First-principles data

With r2SCAN+U, we obtain for FeO$_4$RhZn in #74 a volume per atom of 11 Å3/atom.
Calculations on the (110) surface of As$_2$Ga$_4$GeTe in #121 with r2SCAN+rVV10 yield a surface energy per unit area of 0.8 J m⁻².